DFT results

formula, space group, case, functional, "relative coherence contribution to the lattice thermal conductivity at 300 K (BTE, machine-learned potential) [%]", "proportion of heat-carrying phonon scattering due to 4-phonon interactions at 300 K (Peierls-Boltzmann equation, machine-learning force field) [%]", "phonon mean free path at which the normalized cumulative κL reaches 0.5 (BTE with an MLFF, T = 300 K) [nm]", lattice contribution to the a-axis thermal conductivity at 300 K (MLFF + BTE) [W/(m·K)], MLIP-based phonon thermal conductivity in the b direction at 300 K from Boltzmann transport theory [W/(m·K)], lattice contribution to the c-axis thermal conductivity at 300 K from Boltzmann transport theory with a machine learning potential (MLP) [W/(m·K)], experiment
silica, "R-3c, No. 167", temperature: 300, "Boltzmann equation in PET-MAD, on a structure that the potential relaxed and DFT didn't", 5.00, 4.0, 160.3, 17.85, 17.85, 21.31, "SiO2 (low quartz, P3121): thermal conductivity = 10.4 W/(m K) (single crystal, along c, 298 K); SiO2 (α-quartz, P3121): thermal conductivity = 6.8 W/(m K) (single crystal, in the basal plane, 273 K)"